Al<sub>4</sub>AsPSb<sub>2</sub> in P1, no. 1 was studied in PW91 (remark: doubtful: it includes the strain energy of another functional's geometry), where its total energy with respect to the Pm configuration with 46% unlike-atom pairs equals 5.007 meV per atom.